ωB97X-D3(BJ) run on gaseous Pt(MeCp)HMe2⁻, doublet, rearranged, anion of: hydridodimethyl(methylcyclopentadienyl)platinum finished: Hirshfeld charge on Pt = 0.21 e, Hirshfeld spin population on the Pt atom = 0.26